First-principles data

With r2SCAN+D3(BJ), we obtain for Zr3SSe5 (P3m1, No. 156) a density of 5.155 g/cm³, a mean distance to the nearest neighbour of 2.661 Å, a lattice constant a of 3.768 Å, a lattice constant c of 18.35 Å and a mean distance from the Zr site to its 6 nearest neighbours of 2.668 Å.